DFT results

andalusite (Al2SiO5), tin on the aluminum site (Sn_Al) (5-fold site), 1 in 8
functional: LDA
remark: doubtful
net spin moment of the cell: 0.411 μB
largest spin moment on one atom: 0.111 μB

α-ZnCl2, (110) face, 9.7 Å film
functional: PBE+D3
electron affinity: 3.8 eV

Ni2CuSn (Ama2, #40), (100) face, 4.2 Å film
functional: BLYP
work function: 4.3 eV

AlGa5As6 (P31m, #157)
functional: GGA-PBEsol
bulk modulus: 71 GPa